Cu2H3KO10S2 in #12 by r2SCAN+U → NN H–O separation 0.98 angstrom, NN S–O separation 1.45 angstrom, NN Cu–O separation 1.96 angstrom, NN K–O separation 2.74 angstrom
Ag3Pd2Sr in #191 by DFT (r2SCAN) → nearest-neighbour Ag–Ag distance 2.78 angstrom, NN Pd–Ag separation 2.78 angstrom, NN Sr–Pd separation 3.21 angstrom
CsPt2B2 in C2/m by DFT (r2SCAN) → nearest-neighbour B–B distance 1.84 angstrom, NN Pt–B separation 2.15 angstrom, NN Cs–B separation 3.35 angstrom
AlLa3MgO8Sr in #38 by DFT (r2SCAN) → NN Al–O separation 1.85 angstrom, NN Mg–O separation 1.98 angstrom, NN La–O separation 2.34 angstrom, NN Sr–O separation 2.47 angstrom
Co5Fe12Y2 in #166 by DFT (r2SCAN) → nearest-neighbour Co–Co distance 2.29 angstrom, NN Fe–Co separation 2.42 angstrom, NN Y–Fe separation 3.01 angstrom
KCoAu3(CN)6 in P312 by DFT (r2SCAN) → NN C–N separation 1.16 angstrom, NN Au–C separation 1.98 angstrom, NN Co–N separation 2.10 angstrom, NN K–N separation 2.91 angstrom
Cu2Fe3Pt3 in #71 by DFT (r2SCAN) → NN Fe–Cu separation 2.61 angstrom, NN Pt–Cu separation 2.62 angstrom, NN Fe–Pt separation 2.65 angstrom
Ba3O8Ti2V in #164 by r2SCAN+U → NN Ti–O separation 1.78 angstrom, NN V–O separation 2.15 angstrom, NN Ba–O separation 2.48 angstrom
AgCdCl3 in #12 by r2SCAN+rVV10 → NN Ag–Cl separation 2.49 angstrom, NN Cd–Cl separation 2.55 angstrom
Li4MnO6Si in #5 by r2SCAN+U → NN Si–O separation 1.79 angstrom, NN Mn–O separation 1.89 angstrom, NN Li–O separation 1.98 angstrom
Cl6RaSn2 in #12 by r2SCAN+rVV10 → NN Sn–Cl separation 2.52 angstrom, NN Ra–Cl separation 3.24 angstrom
Ga2SiSr3 in #62 by DFT (r2SCAN) → NN Ga–Si separation 2.54 angstrom, NN Sr–Si separation 3.17 angstrom, NN Sr–Ga separation 3.28 angstrom
CaBiSc2O6 in R3 by DFT (r2SCAN) → NN Sc–O separation 2.06 angstrom, NN Bi–O separation 2.26 angstrom, NN Ca–O separation 2.32 angstrom
BGe2Zr6 in #189 by DFT (r2SCAN) → NN Zr–B separation 2.53 angstrom, NN Zr–Ge separation 2.88 angstrom
Au4La2SbSn in #164 by DFT (r2SCAN) → nearest-neighbour Au–Au distance 2.90 angstrom, NN Au–Sn separation 2.92 angstrom, NN Au–Sb separation 2.96 angstrom, NN La–Au separation 3.08 angstrom
BaPb3Pt in #107 by DFT (r2SCAN) → NN Pt–Pb separation 2.70 angstrom, NN Ba–Pb separation 3.73 angstrom
InNa2 in #20 by DFT (r2SCAN) → nearest-neighbour In–In distance 3.06 angstrom, NN Na–In separation 3.18 angstrom, nearest-neighbour Na–Na distance 3.27 angstrom
Bi2Cl8Mn in #12 by r2SCAN+U+rVV10 → NN Mn–Cl separation 2.52 angstrom, NN Bi–Cl separation 2.69 angstrom
lithium manganese orthosilicate in #7 by r2SCAN+U → NN Si–O separation 1.64 angstrom, NN Li–O separation 1.92 angstrom, NN Mn–O separation 2.04 angstrom
CrNbSi in #62 by DFT (r2SCAN) → NN Cr–Si separation 2.44 angstrom, NN Nb–Si separation 2.62 angstrom
LaAg4Al2 in I4/mmm by DFT (r2SCAN) → nearest-neighbour Al–Al distance 2.73 angstrom, nearest-neighbour Ag–Ag distance 2.76 angstrom, NN La–Ag separation 3.02 angstrom
C7H15ClN2O in #4 by r2SCAN+rVV10 → NN H–O separation 0.99 angstrom, NN C–H separation 1.09 angstrom, NN C–N separation 1.16 angstrom, NN H–Cl separation 2.06 angstrom
CuPu2Si2 in #12 by DFT (r2SCAN) → NN Cu–Si separation 2.43 angstrom, NN Pu–Si separation 2.96 angstrom
SrRuO3 in C2/c by DFT (r2SCAN) → NN Ru–O separation 1.90 angstrom, NN Sr–O separation 2.37 angstrom